Simulation summary

compound  space group  theory  plasma frequency [eV]  rms Fermi velocity [×10⁵ m/s]  resistivity times mean free path [×10⁻¹⁶ Ω m²]  lowest plasma frequency [eV]  highest plasma frequency [eV]  resistivity times mean free path along best axis [×10⁻¹⁶ Ω m²]
Y₂PtZn₁₆  #160  r2SCAN  3.48  4.62  20.8  3.30  3.82  17.7